Computed values

## alpha-Al2O3 (R-3c), Zn on Al's site next to interstitial H, charge +2, spin 1, about C1 symmetry, nucleus: O with 3 Al at 1.91 to 2.00 Å, with the most spin
r2SCAN on HSE06 geometries results
quadrupole coupling eQVzz/h of ¹⁷O: -10.9 MHz
net spin on the atom (in its Voronoi cell): 0.719 electrons